Computed values

Q: What does DFT-PBEsol give for CaB2S4 (space group Cccm) (remark: without LO-TO splitting)?
A: The highest Γ-point phonon frequency is 799 1/cm.

Task: estimate the MACE-MPA-0 (machine-learned potential) result for ErTi3N4 (space group P63/mmc).
Answer: lowest q = 0 optical phonon frequency ν_opt (minus sign if imaginary) 66.54 1/cm

Q: What does r2SCAN-L give for RhRu7 (space group Fm-3m) (remark: doubtful: it includes the strain energy of another functional's geometry)?
A: The formation energy is 0.10 eV per atom.

Q: What does WC give for InN (+2.25% (0001) biaxial strain)?
A: The energy difference ΔE with respect to the unstrained lattice is 11.18 meV per atom and the mean biaxial stress (tension positive) is 5.287 GPa.

Q: What does MS1 give for Ba2ZrGeO6 (space group P4/mmm)?
A: The effective mass of electrons is 0.38 mₑ.

Q: What does OFR2 give for α-Sr2VO4 (under biaxial strain of -1.5% in the (100) plane, other dimensions fixed)?
A: The net magnetic moment μ is 0.12 μ_B/atom.

Task: estimate the r2SCAN+rVV10 result for PbSnSeTe (space group Amm2).
Answer: unit cell dimension a 4.468 angstrom, b 4.398 angstrom, lattice parameter c 12.17 angstrom, volumetric mass density 7.395 g/cm3 and mean nearest-neighbour distance 2.860 angstrom

Task: estimate the DFT-PBEsol result for LiAgSnN2 (space group P-4m2) (on the lattice of LiAgPbN2).
Answer: mean nearest-neighbour distance 2.208 angstrom and average nearest-neighbor distance at the 4-coordinate Sn site 2.143 angstrom